Simulation summary

Compound & Symmetry & System & Theory & Remark & Result \\
\hline
wurtzite aluminum nitride & P6$_3$mc & lithium-for-aluminum substitution adjacent to a boron-for-aluminum substitution, charge -1, spin 1/2, about C1 symmetry, nucleus: Al with 4 N at 1.87 to 1.95 Å, 1.95 Å from the atom with the most spin & DD-PBE0 on HSE06 geometries & - & quadrupole coupling eQVzz/h of ²⁷Al 5.52 MHz; net spin on the atom (in its Voronoi cell) -0.001 electrons \\
alpha-alumina & - & calcium-for-aluminum substitution, charge +2, spin 3/2, about C3 symmetry, nucleus: Al with 6 O at 1.82 to 1.99 Å, 3.25 Å from the atom with the most spin, mean of 3 alike & HSE06 & the ground state is unsure & quadrupole coupling eQVzz/h of ²⁷Al 2.73 MHz; field-gradient asymmetry η 0.70; net spin on the atom (in its Voronoi cell) -0.002 electrons; net s spin on the atom (in its PAW sphere) -0.001 electrons; net p spin on the atom (in its PAW sphere) -0.002 electrons \\